r2SCAN predicts that SrAgP (P6_3/mmc) (evaluated at temperature T = 600 K) has a κ_ph ∥ a of 1.8 W m-1 K-1, a b-axis lattice thermal conductivity of 1.8 W m-1 K-1 and a lattice thermal conductivity along the c axis of 1.5 W m-1 K-1. r2SCAN+rVV10 predicts that Mg4Te3Se (R3m) (evaluated at temperature T = 300 K) has a phononic part of the thermal conductivity of 9.2 W m-1 K-1, a lattice thermal conductivity κ_l in the absence of isotopic disorder of 9.7 W m-1 K-1, a lattice thermal conductivity κ_L for 100 nm grains of 4.8 W m-1 K-1, a phonon thermal diffusivity of 7.5 mm²/s, an isochoric heat capacity per unit volume of 1.23 MJ/(m³ K) and an anharmonic phonon linewidth as a percentage of phonon frequency (weighted by heat capacity) of 0.94. r2SCAN+rVV10 predicts that Nb2PtSe2S4 (C2/m) (at 600 K) (remark: metallic, and in good metals electrons carry most of the heat; the lattice part leaves out scattering by electrons, so may be too high) has a phononic part of the thermal conductivity of 6.8 W m-1 K-1, a lattice thermal conductivity κ_l in the absence of isotopic disorder of 6.9 W m-1 K-1, a lattice thermal conductivity κ_L for 100 nm grains of 4.5 W m-1 K-1, a phonon thermal diffusivity of 3.4 mm²/s, an isochoric heat capacity per unit volume of 1.98 MJ/(m³ K) and an anharmonic phonon linewidth as a percentage of phonon frequency (weighted by heat capacity) of 1.8. r2SCAN+rVV10 gives GaIrS3 (P21/m) (at 300 K) a κ_ph ∥ a of 13 W m-1 K-1, a b-axis lattice thermal conductivity of 34 W m-1 K-1 and a lattice thermal conductivity along the c axis of 2.1 W m-1 K-1. r2SCAN+U gives MgNiGeO4 (Imma) (evaluated at temperature T = 600 K) a κ_ph ∥ a of 14 W m-1 K-1, a b-axis lattice thermal conductivity of 15 W m-1 K-1 and a lattice thermal conductivity along the c axis of 14 W m-1 K-1. r2SCAN gives SrCuCrS3 (P21/m) (at 300 K) a κ_ph ∥ a of 2.0 W m-1 K-1, a b-axis lattice thermal conductivity of 4.3 W m-1 K-1 and a lattice thermal conductivity along the c axis of 2.5 W m-1 K-1. r2SCAN+U predicts that CoGeRuO6 (P-31c) (evaluated at temperature T = 600 K) (remark: metallic, and in good metals electrons carry most of the heat; the lattice part leaves out scattering by electrons, so may be too high) has a κ_ph ∥ a of 4.4 W m-1 K-1, a b-axis lattice thermal conductivity of 4.4 W m-1 K-1 and a lattice thermal conductivity along the c axis of 3.3 W m-1 K-1. r2SCAN gives CaHfO3 (R-3) (at 600 K) a phononic part of the thermal conductivity of 4.8 W m-1 K-1, a lattice thermal conductivity κ_l in the absence of isotopic disorder of 4.8 W m-1 K-1, a lattice thermal conductivity κ_L for 100 nm grains of 3.3 W m-1 K-1, a phonon thermal diffusivity of 1.7 mm²/s, an isochoric heat capacity per unit volume of 2.87 MJ/(m³ K) and an anharmonic phonon linewidth as a percentage of phonon frequency (weighted by heat capacity) of 3.9. r2SCAN gives MgGa2SiAs4 (I-42m) (evaluated at temperature T = 300 K) a phononic part of the thermal conductivity of 21 W m-1 K-1, a lattice thermal conductivity κ_l in the absence of isotopic disorder of 21 W m-1 K-1, a lattice thermal conductivity κ_L for 100 nm grains of 7.9 W m-1 K-1, a phonon thermal diffusivity of 13 mm²/s, an isochoric heat capacity per unit volume of 1.63 MJ/(m³ K) and an anharmonic phonon linewidth as a percentage of phonon frequency (weighted by heat capacity) of 0.51. r2SCAN predicts that SrGeF (R-3m) (at 300 K) has a κ_ph ∥ a of 6.9 W m-1 K-1, a b-axis lattice thermal conductivity of 6.9 W m-1 K-1 and a lattice thermal conductivity along the c axis of 6.3 W m-1 K-1. r2SCAN+rVV10 gives LaI3 (Cmcm) (evaluated at temperature T = 600 K) a κ_ph ∥ a of 1.0 W m-1 K-1, a b-axis lattice thermal conductivity of 0.26 W m-1 K-1 and a lattice thermal conductivity along the c axis of 0.84 W m-1 K-1. r2SCAN+U predicts that ZnInMoO4 (Imma) (at 600 K) has a phononic part of the thermal conductivity of 9.7 W m-1 K-1, a lattice thermal conductivity κ_l in the absence of isotopic disorder of 9.8 W m-1 K-1, a lattice thermal conductivity κ_L for 100 nm grains of 5.3 W m-1 K-1, a phonon thermal diffusivity of 3.1 mm²/s, an isochoric heat capacity per unit volume of 3.14 MJ/(m³ K) and an anharmonic phonon linewidth as a percentage of phonon frequency (weighted by heat capacity) of 2.3.